First-principles data

NaSc2AsS2 in R-3m, rhombohedral by r2SCAN+rVV10 => density 3.43 g/cm³, cohesive energy 4.98 eV/atom
SrNiH3(10-12) in P63/mmc, hexagonal, nonmagnetic calculation by r2SCAN => E_surf 0.8 J/m^2